{"compound": "bare Rh(111)", "system": "surface Rh atom (bonded to 9 Rh, and to I of the adsorbate; level with the adsorbate-free surface's top heavy atom; one of 7 alike) beside reacted TiI4 (split into I3Ti (on Rh) and I (on Rh)), coverage 1.01 per nm²", "method": "PBEsol ΔSCF on r2SCAN+rVV10 geometries", "remark": "its lab check passed, but had no case like this; other products may be lower", "Rh 3d5/2 BE (vs. E_F, one-point calibration to experiment) [eV]": 306.87, "Rh 3d5/2 CLS relative to the substrate component [eV]": -0.35}